Calculations on Mg3Nb2Se8 (#12) with SevenNet-l3i5 (machine-learned potential) yield a frequency of the lowest Γ-point optical mode (negative values denote imaginary frequencies) of 45.82 cm-1.
With PET-OMat-S (machine-learned potential), we obtain for MnPd8 (#139) a frequency of the lowest Γ-point optical mode (negative values denote imaginary frequencies) of 111.2 cm-1.
With HSE06 hybrid DFT, we obtain for CaNi4In2Sn (#166) a frequency of the lowest Γ-point optical mode (negative values denote imaginary frequencies) of 68.55 cm-1.
With SevenNet-0 (machine-learned potential), we obtain for Hf2CoGe (#11) (remark: doubtful: it relaxed to a cell whose proportions differ from the given one's by over 8%) a frequency of the lowest Γ-point optical mode (negative values denote imaginary frequencies) of 66.91 cm-1.
Calculations on Pb3Zn2S4Se (R3m) with PET-OMat-S (machine-learned potential) (remark: doubtful: it relaxed to a cell whose proportions differ from the given one's by over 8%) yield a frequency of the lowest Γ-point optical mode (negative values denote imaginary frequencies) of -44.17 cm-1.
Calculations on Pd2Sn3Pb (#224) with PET-OMat-S (machine-learned potential) yield a frequency of the lowest Γ-point optical mode (negative values denote imaginary frequencies) of 32.62 cm-1.
Calculations on BiSbO4 (I41/amd) with PET-MAD-S 1.6 (machine-learned potential) yield a frequency of the lowest Γ-point optical mode (negative values denote imaginary frequencies) of -116.0 cm-1.
With DFT (PBEsol), we obtain for Ca4NiPd3Zn2 (#5) a frequency of the lowest Γ-point optical mode (negative values denote imaginary frequencies) of 79.50 cm-1.
With SevenNet-l3i5 (machine-learned potential), we obtain for CrRh4RuAl2 (#123) a frequency of the lowest Γ-point optical mode (negative values denote imaginary frequencies) of 60.95 cm-1.
With r2SCAN meta-GGA, we obtain for Li3VS3Te (R3m) a frequency of the lowest Γ-point optical mode (negative values denote imaginary frequencies) of 55.99 cm-1.
Calculations on NbMoSe4 (#6) with rVV10 yield a frequency of the lowest Γ-point optical mode (negative values denote imaginary frequencies) of 89.47 cm-1.
With DFT-LDA, we obtain for In2SeS (#187) a frequency of the lowest Γ-point optical mode (negative values denote imaginary frequencies) of 18.56 cm-1.
Calculations on AgCo4 (#87) with PET-OMat-S (machine-learned potential) yield a frequency of the lowest Γ-point optical mode (negative values denote imaginary frequencies) of 148.2 cm-1.
Calculations on B7N3P3As (#44) with PET-OMAD-S (machine-learned potential) yield a frequency of the lowest Γ-point optical mode (negative values denote imaginary frequencies) of 141.3 cm-1.
With SevenNet-0 (machine-learned potential), we obtain for CsAgF4 (#123) a frequency of the lowest Γ-point optical mode (negative values denote imaginary frequencies) of 23.10 cm-1.
With PBEsol+D3(BJ), we obtain for SnClF3 (#63) (4 GPa) a frequency of the lowest Γ-point optical mode (negative values denote imaginary frequencies) of -34.25 cm-1.
Calculations on Nb2CrMn3Ni6 (#12) with PET-OMat-S (machine-learned potential) yield a frequency of the lowest Γ-point optical mode (negative values denote imaginary frequencies) of 105.5 cm-1.
Calculations on Zr2Au2C (#166) with MACE-MPA-0 (machine-learned potential) yield a frequency of the lowest Γ-point optical mode (negative values denote imaginary frequencies) of 57.25 cm-1.
With PET-MAD-S 1.6 (machine-learned potential), we obtain for Ga2AlN2P (#44) a frequency of the lowest Γ-point optical mode (negative values denote imaginary frequencies) of 162.9 cm-1.
Calculations on AuScO2 (R-3m) with SevenNet-l3i5 (machine-learned potential) yield a frequency of the lowest Γ-point optical mode (negative values denote imaginary frequencies) of 102.5 cm-1.
Calculations on In3S4 (#12) with HSE06 hybrid DFT yield a frequency of the lowest Γ-point optical mode (negative values denote imaginary frequencies) of 58.47 cm-1.
With PET-OMat-S (machine-learned potential), we obtain for Mn5CuGa4 (#123) a frequency of the lowest Γ-point optical mode (negative values denote imaginary frequencies) of 64.49 cm-1.
With CAM-B3LYP, we obtain for KBaAs (#216) a frequency of the lowest Γ-point optical mode (negative values denote imaginary frequencies) of 106.8 cm-1.
With MACE-MPA-0 (machine-learned potential), we obtain for Ba2GaNbO6 (P4/mmm) (-0.8% uniaxial strain along [100]) a frequency of the lowest Γ-point optical mode (negative values denote imaginary frequencies) of -83.79 cm-1.
With MACE-MPA-0 (machine-learned potential), we obtain for TiZnCd2In3 (#12) a frequency of the lowest Γ-point optical mode (negative values denote imaginary frequencies) of 11.41 cm-1.
With r2SCAN meta-GGA, we obtain for PbOsF6 (#166) a frequency of the lowest Γ-point optical mode (negative values denote imaginary frequencies) of -825.9 cm-1.
With PET-MAD-S 1.6 (machine-learned potential), we obtain for KInS (#63) a frequency of the lowest Γ-point optical mode (negative values denote imaginary frequencies) of 56.47 cm-1.
Calculations on C4H6O (#15) with r2SCAN+D3(BJ) yield a frequency of the lowest Γ-point optical mode (negative values denote imaginary frequencies) of 47.26 cm-1.
Calculations on Y2ScAlO6 (R-3) with DFT-LDA yield a frequency of the lowest Γ-point optical mode (negative values denote imaginary frequencies) of 116.9 cm-1.
Calculations on Ti3TaRu3Co (#99) with MACE-MPA-0 (machine-learned potential) yield a frequency of the lowest Γ-point optical mode (negative values denote imaginary frequencies) of 59.76 cm-1.
With DFT (PBEsol), we obtain for AgZn5 (Cmmm) a frequency of the lowest Γ-point optical mode (negative values denote imaginary frequencies) of 84.86 cm-1.
Calculations on Y3Cu2Au (#123) with DFT (PBEsol) yield a frequency of the lowest Γ-point optical mode (negative values denote imaginary frequencies) of 59.36 cm-1.